Crystal & Space group & System & measured & Theory & Remark & Result \\
\hline
Li3LaPBi & #156 & - & - & AM05 & - & volume 21 Å³ per atom \\
alpha-Ga & - & (001) in-plane biaxial strain of -3.6% & unstrained Ga (Cmce): band gap = 0 eV (a metal, no gap) & MS2 & - & calculated E$_{gap}$ 0.0 eV \\
ordered Hf$_{0.5}$Zr$_{0.5}$ & P$\bar{6}$m2 & (0001) in-plane biaxial strain of +3%, no out-of-plane cell relaxation & - & DFT (PBEsol) & - & lowest Γ-point phonon frequency excluding acoustic modes (imaginary reported as negative) 85.28 cm⁻¹ \\
VNbC$_2$ & P$\bar{6}$m2 & - & - & DFT-LDA & - & DOS within ~0.2 eV of E$_F$ 0.930 states/eV per atom; average v$_F$ 2.710 10⁵ m/s; highest spin magnetic moment among all atomic sites 0.002 Bohr magnetons \\
AlBN2 & P3m1 & -1% uniaxial strain along [11-20] & - & PBEsol+D3(BJ) & - & harmonic mean of the directional hole effective masses 0.861 mₑ; E(ε) − E(0) 0.987 meV per atom; σ (uniaxial, tension positive) -3.864 GPa \\
Ta$_3$Mo$_2$C$_5$ & Immm & - & - & DFT (PBE) & without LO-TO splitting & highest phonon wavenumber at q = 0 (without LO–TO splitting) 672 cm⁻¹ \\
TiMoAlC & P$\bar{3}$m1 & (0001) in-plane biaxial strain of +3% & - & DFT (PBEsol) & - & unit-cell parameter a 3.111 angstrom; c lattice constant 13.18 angstrom; crystal density 5.493 g/cm3; mean distance to the closest neighbouring atom 2.282 angstrom; min. Ti–1NN distance 2.118 angstrom; distance from titanium to the furthest atom in its first coordination sphere 2.118 angstrom \\
MnO & R-3m & -0.5% biaxial strain in the (0001) plane & - & WC & - & magnetic moment per atom 0.0 μB per atom \\